GFN1-xTB (tight binding) predicts that titanium (Ti) in #166 has a total energy with respect to the P6/mmm structure of -155.9 meV atom⁻¹.
LDA gives WO3 in Pm-3m a total energy with respect to the P6/mmm structure of -4.69 meV atom⁻¹.